compound & space group & theory & calculated energy band gap [eV] \\
\hline
HgZnSeTe & P3m1 & HSE06+D3(BJ) & 0.61 \\